DFT results

[r2SCAN+rVV10] Sr-Hf co-doped wurtzite AlN with 12.5% Sr and 12.5% Hf on the cation sites, stress-free, one quasi-random Al36Sr6Hf6N48 cell, lowest unconstrained path found for polarization reversal in 48 formula units (remark: not checked against measurements): switching barrier = 45.3 meV per formula unit
[r2SCAN with HSE06 band edges] luzonite Ga₀.₇₅Al₀.₂₅As, Re_Ga, an ordered alloy (remark: such peaks were too low in GaN): emission peak if radiative (electron capture at charge +1) = 1.12 eV
[DD-r2SCAN + one-dimensional multiphonon theory with HSE06 coupling] θ-aluminium oxide, N_O, on the O site with 3 Al neighbours at a mean 1.83 Å, net spin 1 μB at charge +2 and 0 μB at charge +1, in a metastable form at charge +1 (remark: the repulsion is overstated; such values missed their lab check badly, and real capture can be far faster): direct multiphonon capture cross-section at 300 K (hole capture at charge +1) = 3.1e-23 cm²
[r2SCAN ΔSCF] Ga-Zn-O in the amorphous phase (Ga:Zn at. ratio 1:5), O atom (neighbours Zn at 1.96 Å (which has 4 O), Zn at 1.99 Å (3 O), Zn at 2.06 Å (4 O), Zn at 2.10 Å (5 O); 2.49 Å from the defect) at an O vacancy (charge 0; the missing O was bonded to 1 Ga and 2 Zn; nearest metals Zn at 1.6 Å, Zn at 1.6 Å, Ga at 1.6 Å, Zn at 3.2 Å and Zn at 3.4 Å) (remark: not checked against measurements; a learned potential made the glass): core-level O 1s binding-energy shift (relative to its element's mean in the defect-free film) = -0.40 eV